transition-state theory on rev-vdW-DF2//r²SCAN+rVV10 gives tricarbonyl(cycloheptatriene)molybdenum adsorbed on a full inhibitor layer of bis(dimethylamino)dimethylsilane (bound by SiMe2(NMe2)2 → SiC4H12N* + C2H6N*; 1.1 per nm²), less one molecule per cell, on bare TiN(100) (1.78 nm² cell, gas at 10 Pa) (remark: not checked against measurements; with estimated vibrations) a log₁₀ of the equilibrium fractional surface coverage of the undissociated molecule at 250 °C, reactions excluded of -0.6.
transition-state theory on r²SCAN+rVV10 predicts that HfI4 adsorbed on a full inhibitor layer of butanethiol (bound by BuSH → C4H9S* + ½ H2; 6.1 per nm²), less one molecule per cell, on bare tungsten(110) (supercell area 1.48 nm², p<sub>gas</sub> = 10 Pa) (remark: not checked against measurements; the reference layer relaxed to a lower form; with estimated vibrations) has a log₁₀ of the equilibrium fractional surface coverage of the undissociated molecule at 250 °C, reactions excluded of -9.6.
HSE06-D3(BJ)//r²SCAN+rVV10 gives the reaction O-H* + Ru(tmm)(CO)3 → O-Ru(CO)3(tmm·H)* (Ru(tmm)(CO)3 = tricarbonyl(trimethylenemethane)ruthenium) at a full inhibitor layer of (dimethylamino)dimethyl(octyl)silane (bound by SiMe2(nOct)(NMe2) + H* → SiC10H23* + C2H7N; 2.8 per nm²), less one molecule per cell, on a-SiO<sub>2</sub> with a surface OH coverage of 4.1 per nm² (slab cell with a surface area of 1.45 nm²) (remark: not checked against measurements; one patch of a glass that a learned potential made; the reference layer relaxed to a lower form; the slab has a lower form) an E<sub>TS</sub> − E(separated reactants) of 1.01 eV, an activation barrier relative to the adsorbed state of 1.67 eV, a shift of the transition-state energy by the inhibitor, inhibited less uninhibited surface, each at its best site of 0.89 eV and a final-state energy with products adsorbed, relative to reactants at infinite separation of -0.35 eV.
rev-vdW-DF2//r²SCAN+rVV10 predicts that the reaction Ru(tmm)(CO)3 → RuC7H6O3* (in which its C bonds to the surface's O; Ru(tmm)(CO)3 = tricarbonyl(trimethylenemethane)ruthenium) on clean a-HfO<sub>2</sub> surface (slab cell with a surface area of 1.19 nm²) (remark: r2SCAN+rVV10 missed its lab check on barriers; one patch of a glass that a learned potential made; the adsorbed molecule has a nearly broken bond) has an activation barrier relative to the adsorbed state of 0.21 eV.